1. PaBiO4 (P4/nmm): DFT (r2SCAN) mass per unit volume 10.05 g/cm³, decomposition energy ΔE_d (compound minus competing phases) 39 meV atom⁻¹, cohesive energy per atom 6.14 eV atom⁻¹
2. TaHfCAs (P-6m2): DFT (r2SCAN) mass per unit volume 12.47 g/cm³, cohesive energy per atom 7.11 eV atom⁻¹, electronic DOS g(E_F) 0.153 per eV per atom
3. SrCuPH (P4/nmm): DFT (r2SCAN) mass per unit volume 4.54 g/cm³, decomposition energy ΔE_d (compound minus competing phases) 62 meV atom⁻¹, cohesive energy per atom 3.51 eV atom⁻¹, electronic DOS g(E_F) 0.37 per eV per atom
4. Zn4Th (I4/mmm): r2SCAN+rVV10 mass per unit volume 8.99 g/cm³, decomposition energy ΔE_d (compound minus competing phases) -37 meV atom⁻¹, cohesive energy per atom 2.95 eV atom⁻¹, electronic DOS g(E_F) 0.42 per eV per atom
5. Th2Cu (I4/mcm): DFT-PBE mass per unit volume 11.39 g/cm³, decomposition energy ΔE_d (compound minus competing phases) 5 meV atom⁻¹, cohesive energy per atom 5.47 eV atom⁻¹, electronic DOS g(E_F) 1.23 per eV per atom
6. Be2RaCl6 (C2): r2SCAN+rVV10 mass per unit volume 3.66 g/cm³, decomposition energy ΔE_d (compound minus competing phases) 7 meV atom⁻¹, cohesive energy per atom 4.05 eV atom⁻¹
7. palladium diarsenide (C2/c): DFT (r2SCAN) mass per unit volume 7.12 g/cm³, decomposition energy ΔE_d (compound minus competing phases) 14 meV atom⁻¹, cohesive energy per atom 3.61 eV atom⁻¹; vs experiment: PdAs2 (pyrite, Pa-3): density 7.94 g/cm³ (298 K)
8. YCoGe2 (Cmcm): DFT (r2SCAN) mass per unit volume 6.95 g/cm³, decomposition energy ΔE_d (compound minus competing phases) 0 meV atom⁻¹, cohesive energy per atom 4.76 eV atom⁻¹, electronic DOS g(E_F) 0.43 per eV per atom